With r²SCAN, we obtain for a (101)-oriented surface of TiBi2 (space group I4/mcm, No. 140) (11.2 Å film) a mean nearest-neighbour distance of 2.851 angstrom, a vertical distance between the film's topmost and bottommost nuclei of 9.796 angstrom and a separation of the closest pair of atoms of 2.713 angstrom.